{"formula": "hcp dysprosium", "sg": "#194", "xc": "DFT-LDA", "remark": "4f moments left out", "site-resolved spin magnetic moment of Dy [μ_B]": 0.00, "lab value": "ordered moment = 9.5 μB (hexagonal, for Dy, neutron diffraction)"}